DFT results

ordered ScIn0.8Ga0.2 (P4/mmm, tetragonal) was studied in DFT-LDA (remark: doubtful: it includes the strain energy of another functional's geometry), where its heat of formation equals -0.5 eV per atom. K2Rb2CdP2 (R3m, rhombohedral) was studied in PBEsol+D3(BJ), where its heat of formation equals -0.3 eV per atom. Within HSE06 hybrid DFT, Ti8Ir2Ga (C2/m) (remark: doubtful: it includes the strain energy of another functional's geometry) is found to have a heat of formation of -0.5 eV per atom. As measured, MnAl (phase not stated) has a formation enthalpy of -43.4 kJ/mol. MnAl (I41/amd, tetragonal) was studied in MS1 (remark: doubtful: it includes the strain energy of another functional's geometry), where its heat of formation equals -0.2 eV per atom. Within HSE06 hybrid DFT, Co2Ni4Al9 (R3, rhombohedral) (remark: doubtful: it includes the strain energy of another functional's geometry) is found to have a heat of formation of -0.5 eV per atom. Within DFT (PBEsol), Mg2Y3In (P4/mmm, tetragonal) is found to have a heat of formation of -0.3 eV per atom. Within PET-OMAD-S (machine-learned potential), Ba4Pd2Au (R-3m, rhombohedral) is found to have a heat of formation of -0.4 eV per atom. Pb4SnS4Se (Cm, monoclinic) was studied in PET-OMat-S (machine-learned potential), where its heat of formation equals -0.5 eV per atom. Ta2Pt3S2Se8 (C2/m, monoclinic) was studied in rev-vdW-DF2, where its heat of formation equals -0.5 eV per atom. Within PET-MAD-S 1.6+D3(BJ) (machine-learned potential), a sheet of ScPoBr (Pmmn) (1 layer) is found to have a heat of formation of -1.5 eV per atom. Within HSE06 hybrid DFT, TaCo4Al5 (P4/mmm) (remark: doubtful: it includes the strain energy of another functional's geometry) is found to have a heat of formation of -0.4 eV per atom. SrCuBi (P4/nmm, tetragonal) was studied in PET-OMat-S (machine-learned potential), where its heat of formation equals -0.5 eV per atom. Within HSE06 hybrid DFT, PtZn3 (Pmmn) (remark: doubtful: it includes the strain energy of another functional's geometry) is found to have a heat of formation of -0.5 eV per atom. BeZn4S3Te2 (R3m) was studied in r2SCAN meta-GGA, where its heat of formation equals -0.7 eV per atom. Sc3Au2Al4 (C2/m) was studied in optB86b-vdW (remark: doubtful: it includes the strain energy of another functional's geometry), where its heat of formation equals -0.7 eV per atom. Within MACE-MPA-0 (machine-learned potential), Ti2NbSi6 (C222) is found to have a heat of formation of -0.6 eV per atom. Within optB88-vdW, BaNiSi (P4/nmm, tetragonal) (remark: doubtful: it includes the strain energy of another functional's geometry) is found to have a heat of formation of -0.5 eV per atom. Within DFT (PBEsol), ScAg2InO4 (P-3m1, trigonal) is found to have a heat of formation of -1.7 eV per atom. BaLa3 (R-3m) was studied in HSE06 hybrid DFT (remark: doubtful: it includes the strain energy of another functional's geometry), where its heat of formation equals 0.1 eV per atom. BaZn2Sb2 (Pnma, orthorhombic) was studied in DFT (PBEsol), where its heat of formation equals -0.5 eV per atom. Ti5Re2Mo (Pmm2) was studied in HSE06 hybrid DFT, where its heat of formation equals -0.2 eV per atom. Within mBEEF, BaSn2Ge2 (I4/mmm, tetragonal) (remark: doubtful: it includes the strain energy of another functional's geometry) is found to have a heat of formation of -0.3 eV per atom. PdAsS (P213, cubic) was studied in r2SCAN meta-GGA, where its heat of formation equals -0.4 eV per atom. Within mBEEF, Cd2Cu3Ga (P63/mmc, hexagonal) (remark: doubtful: it includes the strain energy of another functional's geometry) is found to have a heat of formation of -0.1 eV per atom.